DFT results

| crystal | symmetry | theory | result |
|---|---|---|---|
| Sc4NiRh2Zn | R-3m | r2SCAN meta-GGA | number of 3d electrons per zinc atom in filled states 9.9; DOS-weighted average of E − EF over occupied Zn 3d states -7.52 eV |
| Sr4Y2Cu4Fe2O15 | Fmmm | r2SCAN+U | number of 2p electrons per oxygen atom in filled states 5.1; occupied O 2p band centre relative to the VBM -2.78 eV |
| La4Pt3Ag | Pmm2 | r2SCAN meta-GGA | number of 5d electrons per lanthanum atom in filled states 2.1; DOS-weighted average of E − EF over occupied La 5d states -2.42 eV; number of 4f electrons per lanthanum atom in filled states 0.2; DOS-weighted average of E − EF over occupied La 4f states -2.34 eV; number of 5d electrons per platinum atom in filled states 8.9; DOS-weighted average of E − EF over occupied Pt 5d states -3.34 eV |
| Pd7Pt4Cu | P-3m1 | r2SCAN meta-GGA | number of 4d electrons per palladium atom in filled states 9.3; DOS-weighted average of E − EF over occupied Pd 4d states -2.64 eV; number of 5d electrons per platinum atom in filled states 8.9; DOS-weighted average of E − EF over occupied Pt 5d states -3.24 eV; number of 3d electrons per copper atom in filled states 9.8; DOS-weighted average of E − EF over occupied Cu 3d states -2.16 eV |
| YNi3CuAl | P2/m | r2SCAN meta-GGA | number of 4d electrons per yttrium atom in filled states 2.2; DOS-weighted average of E − EF over occupied Y 4d states -2.71 eV; number of 3d electrons per nickel atom in filled states 8.9; DOS-weighted average of E − EF over occupied Ni 3d states -1.87 eV; number of 3d electrons per copper atom in filled states 9.7; DOS-weighted average of E − EF over occupied Cu 3d states -3.45 eV |
| Mg3MnPd4 | P4/mmm | r2SCAN meta-GGA | number of 3d electrons per manganese atom in filled states 5.4; DOS-weighted average of E − EF over occupied Mn 3d states -3.44 eV; number of 4d electrons per palladium atom in filled states 9.6; DOS-weighted average of E − EF over occupied Pd 4d states -3.35 eV |
| Ca3Mn2Cu2As4 | P-3m1 | r2SCAN meta-GGA | number of 3d electrons per manganese atom in filled states 5.5; occupied Mn 3d band centre relative to the VBM -3.95 eV; number of 3d electrons per copper atom in filled states 9.8; occupied Cu 3d band centre relative to the VBM -3.50 eV; number of 4s electrons per arsenic atom in filled states 1.7; occupied As 4s band centre relative to the VBM -11.66 eV |
| La6RuIr2Pt | R3 | r2SCAN meta-GGA | number of 5d electrons per iridium atom in filled states 8.0; DOS-weighted average of E − EF over occupied Ir 5d states -2.58 eV; number of 5d electrons per platinum atom in filled states 8.9; DOS-weighted average of E − EF over occupied Pt 5d states -3.62 eV |
| C4H8N6 | P21/c | r2SCAN+rVV10 | number of 2p electrons per carbon atom in filled states 2.6; occupied C 2p band centre relative to the VBM -5.04 eV; number of 1s electrons per hydrogen atom in filled states 0.6; occupied H 1s band centre relative to the VBM -5.40 eV; number of 2p electrons per nitrogen atom in filled states 3.3; occupied N 2p band centre relative to the VBM -4.55 eV |
| Ni12Ga3Al | P4/mmm | r2SCAN meta-GGA | number of 3p electrons per aluminum atom in filled states 2.4; DOS-weighted average of E − EF over occupied Al 3p states -4.34 eV |
| Pd8In2Bi | P4/mmm | r2SCAN meta-GGA | number of 4d electrons per palladium atom in filled states 9.4; DOS-weighted average of E − EF over occupied Pd 4d states -2.59 eV; number of 5s electrons per indium atom in filled states 1.1; DOS-weighted average of E − EF over occupied In 5s states -5.98 eV; number of 5p electrons per indium atom in filled states 1.9; DOS-weighted average of E − EF over occupied In 5p states -3.65 eV |
| Ir2ZrGa | I4/mmm | r2SCAN meta-GGA | number of 4p electrons per gallium atom in filled states 2.3; DOS-weighted average of E − EF over occupied Ga 4p states -4.07 eV |
| Ca2ZnAl | Amm2 | r2SCAN meta-GGA | number of 3d electrons per zinc atom in filled states 10; DOS-weighted average of E − EF over occupied Zn 3d states -7.15 eV; number of 3p electrons per aluminum atom in filled states 3.4; DOS-weighted average of E − EF over occupied Al 3p states -1.48 eV |
| Ba2CuMgV2F14 | C2/c | r2SCAN+U | number of 5p electrons per barium atom in filled states 6.0; occupied Ba 5p band centre relative to the VBM -11.42 eV; number of 3d electrons per copper atom in filled states 9.2; occupied Cu 3d band centre relative to the VBM -2.42 eV; number of 3d electrons per vanadium atom in filled states 2.9; occupied V 3d band centre relative to the VBM -2.41 eV |
| cubic TbH2 | - | r2SCAN meta-GGA | number of 5d electrons per terbium atom in filled states 2.1; DOS-weighted average of E − EF over occupied Tb 5d states -3.14 eV; number of 1s electrons per hydrogen atom in filled states 1.2; DOS-weighted average of E − EF over occupied H 1s states -4.96 eV |
| TiNi9Zn2 | P4/mmm | r2SCAN meta-GGA | number of 3d electrons per titanium atom in filled states 3.0; DOS-weighted average of E − EF over occupied Ti 3d states -2.71 eV; number of 3d electrons per nickel atom in filled states 8.9; DOS-weighted average of E − EF over occupied Ni 3d states -1.97 eV; number of 3d electrons per zinc atom in filled states 10; DOS-weighted average of E − EF over occupied Zn 3d states -7.21 eV |
| C21H15ClO2S | P-1 | r2SCAN+rVV10 | number of 2p electrons per carbon atom in filled states 2.8; occupied C 2p band centre relative to the VBM -5.08 eV; number of 1s electrons per hydrogen atom in filled states 0.7; occupied H 1s band centre relative to the VBM -5.93 eV; number of 2p electrons per oxygen atom in filled states 4.4; occupied O 2p band centre relative to the VBM -4.40 eV |
| Ag3Bi7S12 | C2/m | r2SCAN meta-GGA | number of 4d electrons per silver atom in filled states 9.8; occupied Ag 4d band centre relative to the VBM -3.21 eV; number of 6s electrons per bismuth atom in filled states 2.0; occupied Bi 6s band centre relative to the VBM -10.57 eV; number of 6p electrons per bismuth atom in filled states 2.2; number of 3p electrons per sulfur atom in filled states 4.7 |
| ScAuSi | P21/m | r2SCAN meta-GGA | number of 3d electrons per scandium atom in filled states 1.9; DOS-weighted average of E − EF over occupied Sc 3d states -2.52 eV; number of 5d electrons per gold atom in filled states 9.5; DOS-weighted average of E − EF over occupied Au 5d states -6.04 eV; number of 3p electrons per silicon atom in filled states 3.4; DOS-weighted average of E − EF over occupied Si 3p states -3.69 eV |
| V6PdAl | Pm-3 | r2SCAN meta-GGA | number of 3d electrons per vanadium atom in filled states 4.0; DOS-weighted average of E − EF over occupied V 3d states -1.57 eV; number of 4d electrons per palladium atom in filled states 9.0; DOS-weighted average of E − EF over occupied Pd 4d states -4.53 eV; number of 3p electrons per aluminum atom in filled states 2.6; DOS-weighted average of E − EF over occupied Al 3p states -2.91 eV |
| Ca6N2Se3 | R-3c | r2SCAN meta-GGA | number of 2p electrons per nitrogen atom in filled states 4.9; occupied N 2p band centre relative to the VBM -1.00 eV; number of 4p electrons per selenium atom in filled states 5.4; occupied Se 4p band centre relative to the VBM -2.75 eV |
| Sc2SbP | P63/mmc | r2SCAN meta-GGA | number of 3p electrons per phosphorus atom in filled states 4.1; DOS-weighted average of E − EF over occupied P 3p states -3.04 eV |
| TlRuO3 | R-3 | r2SCAN+rVV10 | number of 2p electrons per oxygen atom in filled states 4.8; occupied O 2p band centre relative to the VBM -4.16 eV |
| TaNbSi4 | C2/m | r2SCAN meta-GGA | number of 5d electrons per tantalum atom in filled states 4.3; DOS-weighted average of E − EF over occupied Ta 5d states -2.42 eV; number of 4d electrons per niobium atom in filled states 4.6; DOS-weighted average of E − EF over occupied Nb 4d states -2.33 eV; number of 3p electrons per silicon atom in filled states 2.7; DOS-weighted average of E − EF over occupied Si 3p states -3.66 eV |
| Hf2Ta3Ge4 | P21/c | r2SCAN meta-GGA | number of 5d electrons per hafnium atom in filled states 3.1; DOS-weighted average of E − EF over occupied Hf 5d states -3.02 eV; number of 5d electrons per tantalum atom in filled states 4.2; DOS-weighted average of E − EF over occupied Ta 5d states -3.09 eV; number of 4s electrons per germanium atom in filled states 1.2; DOS-weighted average of E − EF over occupied Ge 4s states -10.22 eV |
| Zr2Pt2InBi | I-42d | r2SCAN meta-GGA | number of 5p electrons per indium atom in filled states 2.5; occupied In 5p band centre relative to the VBM -2.19 eV; number of 6s electrons per bismuth atom in filled states 1.7; occupied Bi 6s band centre relative to the VBM -11.59 eV; number of 6p electrons per bismuth atom in filled states 3.6; occupied Bi 6p band centre relative to the VBM -3.34 eV |
| Sc2NiIrIn4 | Amm2 | r2SCAN meta-GGA | number of 3d electrons per scandium atom in filled states 1.7; DOS-weighted average of E − EF over occupied Sc 3d states -1.90 eV; number of 3d electrons per nickel atom in filled states 8.9; DOS-weighted average of E − EF over occupied Ni 3d states -1.79 eV; number of 5d electrons per iridium atom in filled states 8.2; DOS-weighted average of E − EF over occupied Ir 5d states -2.58 eV |
| LaCuGa2 | Cmcm | r2SCAN meta-GGA | number of 4s electrons per gallium atom in filled states 1.1; DOS-weighted average of E − EF over occupied Ga 4s states -6.45 eV; number of 4p electrons per gallium atom in filled states 2.1; DOS-weighted average of E − EF over occupied Ga 4p states -2.69 eV |
| Zr3NiIr2Zn2Ga | Amm2 | r2SCAN meta-GGA | number of 4d electrons per zirconium atom in filled states 3.2; DOS-weighted average of E − EF over occupied Zr 4d states -2.61 eV; number of 3d electrons per nickel atom in filled states 8.9; DOS-weighted average of E − EF over occupied Ni 3d states -1.83 eV; number of 5d electrons per iridium atom in filled states 8.0; DOS-weighted average of E − EF over occupied Ir 5d states -3.16 eV |
| MnTiO4 | I-4m2 | r2SCAN+U | number of 3d electrons per manganese atom in filled states 4.7; occupied Mn 3d band centre relative to the VBM -3.91 eV; number of 3d electrons per titanium atom in filled states 1.9; occupied Ti 3d band centre relative to the VBM -3.42 eV; number of 2p electrons per oxygen atom in filled states 4.9; occupied O 2p band centre relative to the VBM -2.66 eV |
| C12H19Cl2N3OPd | P-1 | r2SCAN+rVV10 | number of 2p electrons per nitrogen atom in filled states 3.3; occupied N 2p band centre relative to the VBM -5.26 eV; number of 1s electrons per hydrogen atom in filled states 0.7; occupied H 1s band centre relative to the VBM -5.18 eV; number of 4d electrons per palladium atom in filled states 8.8; occupied Pd 4d band centre relative to the VBM -1.65 eV |
| V3MoSe8 | Pm | r2SCAN+rVV10 | number of 3d electrons per vanadium atom in filled states 3.8; DOS-weighted average of E − EF over occupied V 3d states -2.14 eV; number of 4d electrons per molybdenum atom in filled states 5.2; DOS-weighted average of E − EF over occupied Mo 4d states -2.75 eV; number of 4p electrons per selenium atom in filled states 4.3; DOS-weighted average of E − EF over occupied Se 4p states -3.10 eV |